Q: What does r²SCAN on r²SCAN+rVV10 geometries give for a surface O atom (bonded to 2 Si; 2.9 Å below the surface's top heavy atom; one of 8 alike) of hydroxylated α-cristobalite SiO$_2$(101) (single silanols, 4.9 OH/nm²)?
A: The Bader effective charge of oxygen in the ground state is -1.62 e and the Bader atomic charge q(O) in the core-hole final state, hole charge counted is -0.90 e.

Task: estimate the r²SCAN result for Al on Ga's site next to Sn on Ga's site in InGaZnO4 in P2/m (Ga and Zn ordered in rows, charge +1).
Answer: O Bader charge (one atom, 0.9 Å from the defect center) -1.41 e, O Bader charge (one atom, 2.4 Å from the defect center) -1.44 e, O Bader charge (one atom, 2.5 Å from the defect center) -1.41 e, Bader charge of one O atom 2.6 Å from the defect center (lower value of the 2 types at that distance) -1.36 e, q$_{Bader}$(O) at 2.6 Å from the defect centre (mean of 2 atoms, higher-valued of 2 distinct sets there) -1.29 e and O Bader charge (one atom, 2.7 Å from the defect center) -1.30 e

Task: estimate the r²SCAN result for the point defect C$_{O}$ in monoclinic HfO$_2$ in P2$_1$/c (defect charge +4, O site with CN = 3, host d(O–Hf) = 2.04–2.14 Å).
Answer: O Bader charge (one atom, 1.6 Å from the defect center) -1.30 e, Hf Bader charge (one atom, 2.0 Å from the defect center) 2.60 e, Bader charge of one O atom 2.3 Å from the defect center (lower value of the 2 types at that distance) -1.36 e, O QTAIM charge (single atom, 2.3 Å from the defect centre, higher-valued of 2 site types there) -1.30 e, Hf Bader charge (one atom, 2.4 Å from the defect center) 2.61 e and O Bader charge (one atom, 2.6 Å from the defect center) -1.27 e

Task: estimate the r²SCAN on r²SCAN+rVV10 geometries result for an O atom (in C2H6AlO3; bonded to 2 O) of the adsorbed product of the step O-AlMe2* + O3 → O-AlMe(OOOMe)* (earlier: AlMe3 monomer binds at O-H and loses Me as CH4) on hydroxylated α-Al$_2$O$_3$(0001) termination with 15.3 μ-OH/nm² (coverage 0.73 × 10¹⁴ cm⁻²) (remark: the product may have lower forms; less sure, as electrons probably drifted into a level that the hole pulls down).
Answer: Bader atomic charge q(O) in the core-hole final state, hole charge counted 0.01 e and gain in QTAIM electron population of the adsorbate due to the core hole (exaggerates the charge transfer) 0.16